DFT results

Q: What does DFT-r2SCAN give for the Sr-H pair (Sr(Hf)–Hᵢ) in ferroelectric orthorhombic HfO₂?
A: The metastable transition level above valence band (0/-1) is 0.34 eV, the metastable transition level above valence band (-1/-2) is 4.87 eV and the metastable transition level above valence band (-2/-3) is 1.70 eV.